Within DFT-r2SCAN, a neutral O vacancy in Sr16Ru15O48 (space group P-1) is found to have a change in total cell magnetization due to one vacancy of -1.99 μ_B.
the HfTiN2 (110) surface (space group P4/mmm, no. 123) (sites: 1) was studied in RPA, on RPBE's structures, where its H adsorption energy (RPA) equals -0.33 eV.